Rh4PdAl5 (P4/mmm), (110) surface, 8.3 Å film | r2SCAN | E_vac − E_F 4.8 eV
CrMo (Fd3̄m), (311)-oriented surface, 7.2 Å film | r2SCAN | E_vac − E_F 4.0 eV
PtV₈ (I4/mmm), (101)-oriented surface, 8.6 Å film | PBEsol | E_vac − E_F 3.8 eV
LaMgY (I4mm), (100)-oriented surface, 5.6 Å film | PBEsol | E_vac − E_F 3.0 eV
AlSe₂Y₃ (Immm), (001)-oriented surface, 12.7 Å film | r2SCAN | E_vac − E_F 2.7 eV
purple plague (AuAl₂), film, in (311) orientation,, about 13 Å thick, with Ga for the outermost Al | mBEEF | E_vac − E_F 4.8 eV
SrAgIn (P-62m), (10-10) surface, 13.5 Å film | r²SCAN+SOC | E_vac − E_F 2.6 eV
PdPtGe (P3m1), (11-20) surface, 4.1 Å film | PBEsol | E_vac − E_F 4.9 eV
AlZn (P4/nmm), (100)-oriented surface, 9.8 Å film | HISS (remark: doubtful) | E_vac − E_F 4.2 eV
BiNiSn₆ (C2/m), (110)-oriented surface, 17.1 Å film | HISS | E_vac − E_F 4.3 eV
indium(I) selenide (In₂Se) (Cmcm), (001)-oriented surface, 6.0 Å film | HSE06 | E_vac − E_F 3.2 eV
AuInZr (F4̄3m), (110)-oriented surface, 15.9 Å film | optB88-vdW | E_vac − E_F 4.3 eV